Computed values

zinc-blende AlP [F-43m]
functional: HSE06 with spin-orbit coupling
topological bandgap E_g,topo (HSE06): 0.00 eV